Task: estimate the r²SCAN result for aluminum fluoride oxide (space group #62).
Answer: hole effective mass along [010] 1.9 m0 and effective mass of holes in the c direction 2.6 m0